Calculated properties

- triclinic C14H10In2Cl4O4 (P-1, triclinic), lattice parameters set to C14H10Al2Cl4O4 values: rVV10 (remark: without LO-TO splitting) ω_max(Γ) 3136 1/cm
- orthorhombic Pt3GeS4 (Pmm2, orthorhombic): DFT (PBEsol) (remark: without LO-TO splitting) ω_max(Γ) 364 1/cm
- cubic LiNbRhTl (F-43m, cubic): DFT (PBEsol) (remark: without LO-TO splitting) ω_max(Γ) 395 1/cm
- monoclinic Pt3Ni4 (C2/m, monoclinic): PET-OMat-S (machine-learned potential) (remark: without LO-TO splitting) ω_max(Γ) 235 1/cm
- orthorhombic NaBa2Sr2B3N6 (Fmmm, orthorhombic): SevenNet-l3i5 (machine-learned potential) (remark: without LO-TO splitting) ω_max(Γ) 1667 1/cm
- Zr3NbO8 (Pmm2): MACE-MPA-0 (machine-learned potential) (remark: without LO-TO splitting) ω_max(Γ) 650 1/cm
- C28F14O6 (P21/c): rVV10 (remark: without LO-TO splitting) ω_max(Γ) 1749 1/cm
- rhombohedral InAlO3 (R3c, rhombohedral), -1.5% (0001) biaxial strain: DFT (PBEsol) (remark: without LO-TO splitting) ω_max(Γ) 696 1/cm